DFT results

| formula | symmetry | case | functional | remark | result |
|---|---|---|---|---|---|
| SiO2 on relaxed Si0.75Ge0.25(001) | - | Si atom (bonded to 1 O at 1.67 Å and 3 Si at 2.32 to 2.44 Å; 1.8 Å into the Si0.75Ge0.25 from the interface) in a stack | r2SCAN ΔSCF on HSE06 geometries | atoms' shifts narrowly missed their lab check; one small model of the interface; the alloy is an ordered stand-in; the frozen core made Si's shifts 12% too large in test molecules | Si 2p BE shift (reference: mean peak position inside the Si0.75Ge0.25) 0.89 eV |
| GeSi3 | P-4m2 | Au on Si's site, an ordered alloy, on the 2g site with 2 Si + 2 Ge neighbours at a mean 2.38 Å, with the pure elements as reservoirs | HSE06 hybrid DFT | not checked against measurements | midgap formation energy 1.97 eV; preferred defect charge q with the electron chemical potential at mid-gap 0.00 e; formation energy E_f of the defect with charge +1 for a Fermi level at the top of the valence band 1.77 eV; formation energy E_f of the defect with charge 0 for a Fermi level at the top of the valence band 1.97 eV; formation energy E_f of the defect with charge -1 for a Fermi level at the top of the valence band 2.55 eV |
| Ti atom inserted into amorphous MoN | - | largest interstitial voids as initial sites, relaxed, arithmetic mean over sites | r2SCAN meta-GGA | a learned potential made the glass | Bader charge of Ti at the saddle point of the lowest-barrier hop 1.74 e; Bader volume of Ti at the transition state of the easiest hop 8.6 Å^3; local moment on the Ti atom at the top of the lowest migration barrier 0.0 μ_B; nearest-neighbor distance of Ti at the saddle point of the lowest-barrier hop 1.95 angstrom |
| polar orthorhombic (Pca21) Hf0.5Zr0.5O2 with Sn on 6.25% of the cation sites | - | (001) film, -2% epitaxial strain, one Hf15Zr15Sn2O64 SQS supercell | r2SCAN+rVV10 | - | effective coordination number around O 3.4; average length of bonds to O 2.120 angstrom |
| reaction Ni(Me-amd)2* → Ni(Me-amd)* + Me-amd* on Si-terminated NiSi2(111) | - | Me-amd: N,N'-dimethylacetamidinate | optB88-vdW//rev-vdW-DF2 | the same calculation in rev-vdW-DF2 missed its lab check | forward barrier Ea,fwd, referenced to the adsorbed reactant 0.55 eV; ETS relative to the gas-phase reactant -3.55 eV |
| NH2/NH-terminated amorphous Si3N4 (4.3 NH2/nm², 4.3 NH/nm²) | - | reaction N-H* + HfI4 → N-HfI3* + HI, at a gas pressure of 10 Pa, in a 1.16 nm² simulation cell | transition-state theory on rev-vdW-DF2//r2SCAN+rVV10 | this method missed its lab check on sticking probabilities; includes a surface proton's move; its edge-sharing tetrahedra may be unusually reactive; one patch of a glass that a learned potential made; other bonds change too; the adsorbed by-product has given its proton to another atom; the slab has a lower form | log10 of the net rate per site in s⁻¹ at 150 °C, ignoring competing reactions 0.8; log10 of the net rate per site in s⁻¹ at 250 °C, ignoring competing reactions 2.8; log10 of the net rate per site in s⁻¹ at 350 °C, ignoring competing reactions 3.7; log10 of the net rate per site in s⁻¹ at 450 °C, ignoring competing reactions 3.7 |
| an isolated pair of neutral Zr and Ba atoms | - | lowest electronic state found, spin-unrestricted | scalar-relativistic r2SCAN | - | S² expectation value at an internuclear distance of 2.4 Å 12; S² expectation value at an internuclear distance of 2.6 Å 6.12 |
| amorphous indium gallium zinc oxide with an atomic ratio of In:Ga:Zn = 5:1:6 | - | In atom (bonded to 5 O and 1 H; to 6 O without the defect; 2.24 Å from the defect) at an O vacancy holding one H (charge -1; as H on metal; the missing O was bonded to 4 In; nearest metals In at 1.7 Å, In at 2.2 Å, In at 2.3 Å, In at 2.6 Å and In at 3.7 Å) | HSE06 on r2SCAN geometries | such values missed their lab check, which had only other elements; a learned potential made the glass; it may ionize in a larger cell; metals trap two of the electrons, and in HSE06 such forms are almost never as stable as charge +1 | QCC C_Q for In-115 -186 MHz |
| amorphous indium gallium zinc oxide with an atomic ratio of In:Ga:Zn = 1:1:4 | - | Zn atom (bonded to 4 O and 1 H; to 5 O without the defect; 2.21 Å from the defect) at an O vacancy holding two H (charge 0; as two H on metals; the missing O was bonded to 2 Ga and 1 Zn; nearest metals Zn at 1.9 Å, Ga at 1.9 Å, Ga at 2.1 Å, Ga at 3.0 Å and Ga at 3.1 Å) | r2SCAN meta-GGA | such values missed their lab check; a learned potential made the glass; includes a lasting rearrangement of the glass | C_Q(⁶⁷Zn) 19.6 MHz; asymmetry parameter η of the electric field gradient tensor 0.58 |
| gaseous IrCp(CO)2 | - | - | PBE0-D3(BJ) | - | r_min(Ir–C), centre to ligand 1.841 angstrom; longest Ir–C coordination distance at the Ir center 2.286 angstrom; intrinsic atomic orbital partial charge on the central iridium 0.62 e; Bader charge of the central Ir atom 0.54 e |
| Ba atom inserted into amorphous Si3N4 | - | total charge +2, EF halfway between the band edges, sample mean over cells with the metal at each cell's lowest-energy site | DD-PBE0 on r2SCAN geometries | not checked against measurements; a learned potential made the glass; the guest binds to a flaw of the glass in some cells | solution energy referenced to the isolated Ba atom -2.76 eV |
| a-InGaZnO4 (cooling rate 3 K/ps) | - | In atom (bonded to 5 O at 2.08 to 2.19 Å), pristine, quenched model 2 | r2SCAN with semicore states | such values missed their lab check, which had only other elements; a learned potential made the glass | QCC C_Q for In-115 -151 MHz |
| H at the Σ11 (113) symmetric tilt boundary about [1-10] in fcc Ir | - | at interstitial sites, 8.16 atoms nm⁻² of solute | r2SCAN meta-GGA | - | min. H-Ir interatomic distance, d_min 1.74 angstrom; QTAIM (Bader) atomic charge of the H solute -0.10 e; grain boundary expansion relative to the clean boundary, measured along the boundary normal 0.17 angstrom |
| one Ga atom on a substrate-free 1T-SnS2 single layer with an isolated S vacancy in the upper atomic plane of S | - | at its energetically most favourable site | r2SCAN+rVV10 | - | height above the mid-plane of the sheet -0.83 angstrom; Bader effective charge of Ga, positive for electron loss 1.30 e; Hirshfeld spin population of Ga, N↑ − N↓ 0.01 μ_B; N↑ − N↓ 1 μ_B; shortest gallium–sulfur distance 2.27 angstrom |
| amorphous indium gallium zinc oxide with an atomic ratio of In:Ga:Zn = 1:3:2 | - | O atom (bonded to 1 In, 1 Ga and 1 Zn; 2.58 Å from the defect) at an O vacancy holding two H (charge 0; as two H on metals; the missing O was bonded to 1 Ga and 3 Zn; nearest metals Ga at 1.8 Å, Zn at 2.0 Å, Zn at 2.2 Å, Zn at 2.2 Å and Ga at 3.0 Å) | LAK on r2SCAN geometries | such values missed their lab check; a learned potential made the glass | ¹⁷O quadrupole coupling C_Q (eQV_zz/h) -1.42 MHz |
| clean Al(110) surface after uptake of 1.1 S atoms/nm² | - | 0.90 nm^2 surface supercell | r2SCAN+rVV10 | - | total number of ruptured back bonds in the cell 0.0 |
| BN | No. 216 | Fe_B, ground-state structure at each charge state q | r2SCAN meta-GGA | not checked against measurements | V_rel (q = -1, EF = VBM) 10.6 Å^3; charge-state -1 relaxation volume, Fermi level pinned to the conduction band edge 10.1 Å^3; formation energy shift per percent of tensile biaxial (001) strain, q = -1, at EF = EV -408 meV/%; first derivative of the defect formation energy with respect to tensile strain, [110] uniaxial stress, q = -1, Fermi level pinned at the top of the valence band -205 meV/% |
| tetragonal (P42/nmc) ZrO2 with Ca on 3.12% of the cation sites and compensating vacancies on 1.56% of the O sites | - | clamped to the polar phase's (111) plane at +1% biaxial strain, in its own lowest orientation, one quasi-random Zr31CaO63 cell | r2SCAN+rVV10 | - | ⟨Z*⟩ of Ca 2.53 e; ⟨Z*⟩ of Zr 5.40 e; ⟨Z*⟩ of O -2.70 e |
| Si27C18O45H54 model of porous organosilicate glass (SiCOH) with two methyls for every three silicon atoms | - | one H2O molecule, at the transition state in the bottleneck of one cell, centered 2.4 Å from the nearest atom of the unperturbed glass, shortest contact H···H 2.32 Å | r2SCAN+rVV10 | the glass is a bond-switching model; one of the path's saddles is unconfirmed, so the barrier may be too low; a lower path may be missing | net Bader charge on the molecule 0.00 e; max. bond length (molecule) 0.966 angstrom; largest single-atom displacement of the glass network 0.53 angstrom; host strain energy 0.03 eV |
| one N atom on free-standing pristine graphene | - | - | transition-state theory on rev-vdW-DF2 on r2SCAN+rVV10 geometries | not checked against measurements; bonds of the sheet break open; the atom probably desorbs more easily than it passes; rough, by a factor of ten or more; no tunnelling | log10 of the hopping rate in 1/s over the barrier through the sheet, from the landing position at 25 °C -56.5; log10 of the hopping rate in 1/s over the barrier through the sheet, from the landing position at 400 °C -17.6 |
| C | Fd-3m | vacancy of C next to interstitial H, charge 0, spin 3/2, about C3v symmetry, nucleus: H with 1 C at 1.12 Å, part of the defect, 1.95 Å from the atom with the most spin | PBEsol on HSE06 geometries | a state with opposed spins is lower; not HSE06's ground state | isotropic component of the ¹H hyperfine tensor 14.3 MHz; electron–nuclear dipolar coupling A_dip of ¹H (A∥ = A_iso + 2A_dip) 6.28 MHz; atomic spin population (Voronoi partitioning) 0.189 electrons |
| C interstitial at SiO2/4H-SiC interfaces on the two polar faces | - | 0.7 Å into the 4H-SiC from interface 2, the C face, (000-1), of 4H-SiC against SiO2, bonded to 1 C + 3 Si at charge +2, bonded to 1 C + 1 H + 2 Si at charge -2 | HSE06 hybrid DFT | one site in one model; one charge is only metastable; the defect moves or rebonds away from this site; its depth differs with its charge; this method missed its lab check; includes rebonding | fixed-geometry -2 → -1 level above the valence-band edge of 4H-SiC 2.35 eV; Franck-Condon shift in the final state of the -2 → -1 charge transition 1.31 eV; mass-weighted displacement ΔQ between charge states -1 and -2 2.8 amu^½ Å |
| gas-phase reaction WCl5 + Si(OH)(OSiH3)3 → W(OH)Cl4 + SiCl(OSiH3)3 | - | second reactant: a molecular model of a lone silanol; surface modeled: silica | ωB97X-D3(BJ) | - | reacting W-Cl bond length in reactant 1 2.30 angstrom; W–Cl Mayer bond order in the first reactant (reacting bond) 1.10; q_Hirshfeld(W) in the first reactant 0.51 e; Si–O bond length (reacting bond, second reactant) 1.63 angstrom; MBO of the reacting Si–O bond in reactant 2 1.34; net atomic charge of the reacting Si in reactant 2 by Hirshfeld partitioning 0.61 e |
| Si0.5Ge0.5(100)-(2×1), with one H on each dimer atom, after adsorbing 3.3 HF per nm² | - | 1.23 nm² cell | r2SCAN+rVV10 | a rebuilt layer, which a real surface needn't reach; one random arrangement of the alloy; this method missed its lab check on level shifts | vacuum-level shift ΔE_vac from the unmodified surface, with the slab-interior potential as reference 0.40 eV |